Computed values

formula, case, functional, remark, "energy of the transition state relative to the neutral dangling bond alone, H2 in the gas and a hole at the valence edge of Si0.75Ge0.25 [eV]", "energy of the final state relative to the neutral dangling bond alone, H2 in the gas and a hole at the valence edge of Si0.75Ge0.25 [eV]"
near-interfacial Ge DB with three back bonds to Si in a stack of SiO2 on strain-relaxed (001) Si0.75Ge0.25, "0.5 Å into the Si0.75Ge0.25 from interface 2, total charge +1, reaction: Ge-H + H in a bond of the channel → bare Ge + H2", HISS, one path at one site in one model; may include a change elsewhere in the stack; the same calculation in HSE06 missed its lab check, 0.93, 0.12